First-principles data

1. orthorhombic In4PAs2Sb (Pmm2): GFN1-xTB (tight binding) frequency of the lowest Γ-point optical mode (negative values denote imaginary frequencies) -25.34 cm-1
2. CuPt-ordered GaInAs2 (R3m), -1% biaxial strain in the (0001) plane: DFT (PBEsol) frequency of the lowest Γ-point optical mode (negative values denote imaginary frequencies) 46.48 cm-1
3. theta-CuGa2 (P4/mmm), -2.25% biaxial strain in the (001) plane, other dimensions held: DFT (r2SCAN) frequency of the lowest Γ-point optical mode (negative values denote imaginary frequencies) 79.59 cm-1
4. PbSnS2 (Pmm2): DFT (PBEsol) frequency of the lowest Γ-point optical mode (negative values denote imaginary frequencies) -79.55 cm-1
5. Bi2O2Se (I4/mmm): DFT (PBE) frequency of the lowest Γ-point optical mode (negative values denote imaginary frequencies) 24.69 cm-1
6. γ-InSe (R3m), +3% uniaxial strain along [0001], other dimensions held: optB88-vdW frequency of the lowest Γ-point optical mode (negative values denote imaginary frequencies) 39.80 cm-1
7. hexagonal Ge2SiC (P-6m2): DFT-LDA frequency of the lowest Γ-point optical mode (negative values denote imaginary frequencies) -207.2 cm-1
8. monoclinic Al5Zn2Cu3 (Cm): PET-OMAD-S (machine-learned potential) frequency of the lowest Γ-point optical mode (negative values denote imaginary frequencies) 86.42 cm-1
9. Ge3Si3N8 (P-6), +1% biaxial strain in the (0001) plane: PET-OMAD-S (machine-learned potential) frequency of the lowest Γ-point optical mode (negative values denote imaginary frequencies) 121.4 cm-1
10. trigonal Cd3S2Se (P3m1): DFT (PBE) frequency of the lowest Γ-point optical mode (negative values denote imaginary frequencies) 31.17 cm-1
11. InN (indium mononitride): SevenNet-l3i5 (machine-learned potential) frequency of the lowest Γ-point optical mode (negative values denote imaginary frequencies) 85.50 cm-1
12. Ga2TeSe, two-dimensional structure, -0.5% biaxial strain in its plane: PET-OMat-S (machine-learned potential) frequency of the lowest Γ-point optical mode (negative values denote imaginary frequencies) 45.74 cm-1
13. Pb2SeTe (P4/mmm), +0.75% uniaxial strain along [110]: GFN1-xTB (tight binding) frequency of the lowest Γ-point optical mode (negative values denote imaginary frequencies) -89.49 cm-1
14. tetragonal Cu3Co3FeMo (P-4m2): EAM (force field) frequency of the lowest Γ-point optical mode (negative values denote imaginary frequencies) 119.0 cm-1
15. tetradymite-type Sb2SeTe2 (R-3m), +1% biaxial strain in the (0001) plane: DFT-LDA frequency of the lowest Γ-point optical mode (negative values denote imaginary frequencies) 50.53 cm-1
16. SrSi2 (P4132): DFT (PBEsol) frequency of the lowest Γ-point optical mode (negative values denote imaginary frequencies) 62.39 cm-1
17. NaCl-type silver monochloride, +1.5% uniaxial strain along [110], other dimensions held: DFT (PBEsol) frequency of the lowest Γ-point optical mode (negative values denote imaginary frequencies) 104.7 cm-1, one-third of the trace of the high-frequency dielectric tensor 5.417, n_∞ (orientational average) 2.327; vs experimental value: unstrained AgCl (cubic, Fm-3m): refractive index = 2.071 (293 K); unstrained AgCl (rocksalt, Fm-3m): electronic permittivity = 4.2
18. HgZnSeTe (P3m1), on the lattice of CdZnSeTe: DFT (PBEsol) frequency of the lowest Γ-point optical mode (negative values denote imaginary frequencies) 23.75 cm-1
19. tetragonal Al2CuNi (P4/mmm): PET-OMAD-S (machine-learned potential) frequency of the lowest Γ-point optical mode (negative values denote imaginary frequencies) 150.6 cm-1
20. orthorhombic HInO2 (Pmn2_1): DFT (r2SCAN) frequency of the lowest Γ-point optical mode (negative values denote imaginary frequencies) 105.7 cm-1, one-third of the trace of the high-frequency dielectric tensor 3.849, n_∞ (orientational average) 1.962
21. trigonal MoAl2 (P-3m1): RPBE frequency of the lowest Γ-point optical mode (negative values denote imaginary frequencies) 50.79 cm-1
22. cubic Na3As (trisodium arsenide) (Fm-3m): DFT (PBEsol) frequency of the lowest Γ-point optical mode (negative values denote imaginary frequencies) 92.34 cm-1
23. w-boron nitride: PW91 frequency of the lowest Γ-point optical mode (negative values denote imaginary frequencies) 482.5 cm-1
24. orthorhombic NbLuLa2O7 (Ama2): MACE-MPA-0 (machine-learned potential) frequency of the lowest Γ-point optical mode (negative values denote imaginary frequencies) 31.45 cm-1
25. WSeTe, sheet, +2.4% biaxial strain in its plane: MACE-MPA-0 (machine-learned potential) frequency of the lowest Γ-point optical mode (negative values denote imaginary frequencies) 129.2 cm-1
26. trigonal AlBN2 (P3m1): DFT (PBE) frequency of the lowest Γ-point optical mode (negative values denote imaginary frequencies) 304.3 cm-1, one-third of the trace of the high-frequency dielectric tensor 4.912, n_∞ (orientational average) 2.216, Δn (n_e − n_o) -0.007
27. PtCuSn2 (P-3m1): DFT (PBE) frequency of the lowest Γ-point optical mode (negative values denote imaginary frequencies) 91.53 cm-1
28. tetragonal Ba2SbI (P4/mmm): revPBE+D3(BJ) frequency of the lowest Γ-point optical mode (negative values denote imaginary frequencies) 33.66 cm-1
29. tetragonal HfPbBa2O6 (P4/mmm): SevenNet-0 (machine-learned potential) frequency of the lowest Γ-point optical mode (negative values denote imaginary frequencies) -48.19 cm-1
30. TiFePt3Ni3 (P-4m2): MACE-MPA-0 (machine-learned potential) frequency of the lowest Γ-point optical mode (negative values denote imaginary frequencies) 91.87 cm-1
31. cubic RhMn3N (Pm-3m), at 12 GPa: DFT (PBE) frequency of the lowest Γ-point optical mode (negative values denote imaginary frequencies) -106.5 cm-1
32. trigonal Zr2Hf3Se10 (P-3m1): PBE+D3(BJ) frequency of the lowest Γ-point optical mode (negative values denote imaginary frequencies) 14.39 cm-1